Simulation summary

| compound | functional | remark | vacancy formation energy of Ru [eV] | E^f<sub>SIA</sub> (Ru) [eV] |
|---|---|---|---|---|
| Ru self-diffusion along the (10-11)[1-210] symmetric tilt grain boundary in hcp Ru | r2SCAN | this method missed its lab check | 1.97 | 5.55 |